Calculated properties

- SiO2 (space group P3221), Br migration by the interstitial mechanism, α-quartz, charge +1: DFT (r2SCAN) migration barrier (along [0 0 1]) 0.47 eV, upper bound on the migration barrier (in all three dimensions) 2.11 eV
- tetragonal MnFeAs (space group P4/nmm), neutral As vacancy, As-rich: DFT (r2SCAN) unrelaxed formation energy 2.83 eV, change of net moment -1.1 μB
- (0001) Ti3NiS6 surface (space group R-3, #148), top layer a half layer of Ni, then 3 S: DFT (r2SCAN) tensile surface stress averaged over directions -0.8 N/m
- YGaS3 (space group Ama2), interstitial S, in the growth that favours it most: r2SCAN+rVV10 with HSE06 band edges (remark: further charges may be stable) formation energy with Fermi level in mid gap 0.39 eV
- orthorhombic ZnSiN2 (space group Pna21), Li on Zn's site: DD-RSH-CAM (remark: further charges may be stable) emission width at 300 K (electron capture at charge 0) 0.68 eV
- Cu2Sr4O7 (space group P2_1/c, #14), Pm substitutional on Sr (PmSr), position 4e, fractional coordinates 0.29, 0.22, 0.21, with the crystal's decomposition phases as atomic reservoirs: r2SCAN with HSE06 band edges (remark: further charges may be stable) formation energy with Fermi level at valence band top (charge +1) -1.38 eV
- (001) Ru2TbGe2 surface (space group I4/mmm, #139), top layer a half layer of Tb, then Ge: DFT (r2SCAN) tensile surface stress averaged over directions 0.3 N/m
- 3C-SiC (space group F-43m), Sc on Si's site: r2SCAN with HSE06 band edges (remark: further charges may be stable) transition level above valence band (0/-1) 0.69 eV, transition level below conduction band (0/-1) 1.54 eV [lab value: SiC (6H, P63mc): defect level above the valence band = 0.24 eV (for Sc, acceptor, thermal ionisation), defect level above the valence band = 0.55 eV (for Sc, acceptor, thermal ionisation energy, one of two values, Hall or admittance spectroscopy)]
- CuMg5O6 (space group C2/m), (021) surface, ending in half a plane of O over half a plane of Cu, half a plane of O and Mg: DFT (r2SCAN) outer atoms move out from slab middle (O) 0.05 Å
- Ni3MgB2 (space group P6_422, #181), dilute Co impurity: DFT (r2SCAN) (remark: it replaces Ni) heat of solution at saturation -0.05 eV, change of volume -0.4 Å³ per solute atom
- YAB (YAl3B4O12) (space group R32, #155), (11-23) surface, top layer 3 O, then B, from the bulk band edges: DFT (r2SCAN) ionization potential 7.6 eV
- wurtzite ZnO (space group P63mc), F on O's site next to Mg on Zn's site: hybrid DFT (HSE06) (remark: shallow levels aren't counted) only stable charge 1 e
- (001) RuSc3C4 surface (space group C2/m, #12), top layer Sc, then 2 C and Ru: DFT (r2SCAN) work function 2.5 eV
- (10-11) Hg3Li surface (space group P6_3/mmc, #194), top layer LiHg, then 2 Hg: DFT (r2SCAN) work function 3.7 eV
- barylite-1O (Be2BaSi2O7), F substitutional on O (FO), 4b site (0.13, 0.73, 0.86): r2SCAN with HSE06 band edges transition level above valence band (+1/-1) 5.89 eV, transition level below conduction band (+1/-1) 1.75 eV
- alpha-Al2O3 (space group R-3c), Zn on Al's site next to Zr on Al's site: hybrid DFT (HSE06) metastable transition level above valence band (-1/-2) 8.00 eV, metastable transition level below conduction band (-1/-2) 0.11 eV